DFT results

## Sr₃CoTa₂O₉ in #164
r²SCAN+U results
formation enthalpy: -3.14 eV atom⁻¹

## Cu₂AgAu in #123
r2SCAN meta-GGA results
formation enthalpy: 0.01 eV atom⁻¹

## La₃Ag₅Al₆ in #59
r2SCAN meta-GGA results
formation enthalpy: -0.35 eV atom⁻¹

## V in #70
r2SCAN meta-GGA results
formation enthalpy: 0.10 eV atom⁻¹

## TlCuThSe₃ in #63
r²SCAN+rVV10 results
formation enthalpy: -1.22 eV atom⁻¹

## MnRhPd2 in P4/mmm
r2SCAN meta-GGA results
formation enthalpy: -0.24 eV atom⁻¹

## La₆PdZn₂ in #189
r2SCAN meta-GGA results
formation enthalpy: -0.31 eV atom⁻¹

## Sr₂BiSbO₆ in #201
r2SCAN meta-GGA results
formation enthalpy: -2.20 eV atom⁻¹